Task: estimate the DFT-PBE result for SnFe2 in Cmmm (remark: doubtful: it includes the strain energy of another functional's geometry).
Answer: formation energy 0.49 eV per atom

Q: What does DFT-PBE give for ordered WGe0.6Si1.4 in Fmm2 (+2.25% biaxial strain in the (001) plane)?
A: The volume is 14.7 Å³ per atom.

Task: estimate the WC result for Y2LuLaO6 in P3m1 (remark: doubtful: it includes the strain energy of another functional's geometry).
Answer: formation energy -3.55 eV per atom

Q: What does DFT-PBE give for a sheet of SnSe2?
A: The mean in-plane Young's modulus of the sheet is 56.33 N/m.

Q: What does PET-OMat-S (machine-learned potential) give for In4PN3 in P-43m (remark: without LO-TO splitting)?
A: The highest zone-center phonon is 465 cm⁻¹.

Task: estimate the GW (G0W0 from PBE) result for AlInS3 in Cm (-1% uniaxial strain along [010]).
Answer: theoretical band gap 1.88 eV

Q: What does PET-OMat-S (machine-learned potential) give for Rh3Pt7 in P3m1?
A: The formation energy is 0.05 eV per atom.

Task: estimate the DFT-r2SCAN result for spinel Rh2CdO4.
Answer: theoretical band gap 1.20 eV

Task: estimate the DFT-PBE result for ZnCdMg2O4 in R3m.
Answer: formation energy -1.88 eV per atom

Q: What does DFT-PBE give for BiSbO2Te2 in Cmmm (at 3 GPa)?
A: The lattice constant a is 7.294 Å, the lattice constant b is 11.77 Å, the lattice constant c is 3.287 Å, the density is 7.272 g/cm³, the mean distance to the nearest neighbour is 2.445 Å and the shortest distance from O to its first shell of neighbours is 2.138 Å.

Q: What does SCAN give for VTiZr2Si4 in Pmmm?
A: The density of states within about 0.2 eV of the Fermi level is 0.472 states/eV per atom.

Q: What does PW91 give for ordered Zr0.5Hf0.5Si in Pmc21?
A: The density of states within about 0.2 eV of the Fermi level is 0.243 states/eV per atom.